First-principles data

- Sr2FeTeO6 (space group P2_1/c): r2SCAN+U largest atomic moment 3.40 μB, magnetisation 0.00 T, lead of parallel spins over the best other order -21 meV per magnetic atom